Simulation summary

| Compound | Symmetry | Case | Functional | Theoretical minimum vertical band gap [eV] |
|---|---|---|---|---|
| zinc silicon nitride (ZnSiN2) | P3m1 | uniaxial [1-100] strain of -1.6% | HSE06@PBE | 2.207 |